1. Li3SbTe4 (P-43m), P_Te, 1 in 16: MACE-MPA-0 (machine-learned potential) energy of substitution 1.5 eV
2. 2H-MoS2 (P6_3/mmc): HSE06@PBE computed largest energy gap near the Fermi level 1.412 eV, computed occupied-unoccupied gap 1.412 eV
3. HfPt2S6 (P-31m), sheet, 1 layer: PBEsol (remark: doubtful: it includes the strain energy of another functional's geometry) enthalpy of formation -0.8 eV per atom
4. SnGe3O8 (Pmmm): PBEsol density 6.334 g/cm³, mean NN distance 1.908 Å, lattice parameter a 2.974 Å, cell parameter along the b axis 6.377 Å, lattice constant c 6.423 Å, mean nearest-neighbour (NN) distance of germanium for a coordination number of 6 1.922 Å
5. Pd2Si (P-62m), (10-10) facet, 22.4 Å film: PET-OMAD-S (machine-learned potential) surface energy per unit area 1.7 J m⁻²
6. TiMo2 (P2_1/m), (010) facet, 6.6 Å film: EAM (force field) surface energy per unit area 1.9 J m⁻²
7. NbMoN2 (Pmm2), C_N (next to 2 Mo and 4 Nb), 25% C: PBEsol density of states within about 0.4 eV of the Fermi energy 0.250 states/eV per atom
8. Ba2ScCAs (P-6m2), (11-20) facet, 8.3 Å film: PBE mean NN distance 2.750 Å, film thickness (nucleus to nucleus) 7.162 Å, minimum atomic pair distance r_min 2.115 Å
9. MgGeAs2 (Pna2_1), (010) facet, 12.6 Å film: HSE06@PBE computed E_g 1.7 eV
10. AuIn4 (Ccce): PBE volume per atom 26 Å³ per atom
11. Hf2TiC3 (I4/mmm): r²SCAN+SOC density of states within about 0.2 eV of the Fermi energy 0.122 states/eV per atom
12. Mn3Zn2Al (P4/mmm), (110) surface, 3.9 Å film: PBE surface energy per unit area 1.6 J m⁻²
13. Hg3SeTe2 (I-4m2): r2SCAN enthalpy of formation -0.2 eV per atom
14. LaYPt4Si4 (Cmmm), neutral Si-on-Pt antisite (site 1 of 2), 30-atom cell, from the pure elements: PET-OMat-S (machine-learned potential) defect formation energy 1.1 eV
15. LiBGeO4 (I-4), (100) facet, 4.5 Å film: PBE (remark: doubtful: it includes the strain energy of another functional's geometry) surface energy per unit area 1.4 J m⁻²
16. SnSiGe2 (Pmn2_1), (100) facet, 8.2 Å film, hydrogen-capped: MACE-MPA-0 (machine-learned potential) excess energy per unit surface area vs. the bulk and free H2 molecules 0.234 J m⁻²
17. Ga2AlP3 (Cc): GW (G₀W₀@PBEsol) computed E_g 2.2 eV
18. As2S3 (P-1), free-standing 2D crystal, 2 layers: HSE06@PBE computed E_g 2.8 eV; vs measured: bulk As2S3 (amorphous): optical gap = 2.3 eV (approximate one-photon absorption edge)
19. ZrO2 (Ccce), N_O, under -3.6% of biaxial strain in the (110) plane, 25% N: revTPSS computed largest energy gap near the Fermi level 1.946 eV, computed occupied-unoccupied gap 0.000 eV; vs measured: undoped ZrO2 (phase not stated): band gap = 5.7 eV (approximate)
20. Sn2SSe (R-3m), (11-20) facet, 4.1 Å film: r2SCAN electron affinity 3.6 eV
21. Mg2PBr (R3m): PBE volume per atom 28 Å³ per atom
22. RhCo2 (P-3m1), (10-10) surface, 8.9 Å film: PBEsol vacuum work function 4.9 eV
23. BiSb (R3m), (11-20) surface, 11.0 Å film: PBEsol VBM depth below vacuum 4.2 eV
24. Cu2WS4 (P-42m), free-standing 2D crystal, 1 layer: PET-OMAD-S+D3(BJ) (machine-learned potential) enthalpy of formation -0.3 eV per atom
25. Al2PAs (R3m), (11-20) facet, 3.9 Å film: r²SCAN+D4 VBM depth below vacuum 6.1 eV
26. GeSb2Se2Te2 (R-3m), (11-20) facet, 8.5 Å film: PBEsol mean NN distance 2.649 Å, film thickness (nucleus to nucleus) 6.820 Å, minimum atomic pair distance r_min 2.519 Å
27. rosiaite-type PbSb2O6: r2SCAN modulus of rigidity (Hill average) 48.48 GPa, Hill-averaged Young's modulus 126.4 GPa, C11 241.7 GPa, C12 118.3 GPa, C13 62.13 GPa, C33 108.3 GPa
28. Hg3Se2Te (Imm2), (010) surface, 13.6 Å film: PBE+D3(BJ) (remark: doubtful: it includes the strain energy of another functional's geometry) surface energy per unit area 0.4 J m⁻²
29. Na2BiSbO4 (C2): PBE volume per atom 16 Å³ per atom
30. MnFeNi2 (Pmmm), (110) surface, 6.0 Å film: PBEsol (remark: not the ground state) mean NN distance 2.427 Å, film thickness (nucleus to nucleus) 4.455 Å, minimum atomic pair distance r_min 2.408 Å
31. NaSi2N3 (Cmc2_1), Cd_Na, 25% Cd: r2SCAN (remark: doubtful) M_tot per cell 0.499 Bohr magnetons, highest spin moment of any atom 0.164 Bohr magnetons
32. fcc Ac: LDA (remark: doubtful) Fermi velocity averaged over the Fermi surface 3.544 10⁵ m/s